First-principles data

At the HSE06 level, a Ga monovacancy complexed with a N substitutional on P in zinc-blende gallium(III) phosphide (F-43m, #216) (charge -1, spin 1, about C3v symmetry, nucleus: P with 3 Ga at 2.34 to 2.36 Å, with the most spin, mean of 3 alike) (remark: the isotropic part lacks core polarization) shows an eigenvalue of A(³¹P) closest to zero of 177 MHz, a ³¹P A-tensor principal component of second-largest magnitude of 180 MHz and a ³¹P HFC A_zz (principal value of largest magnitude) of 413 MHz.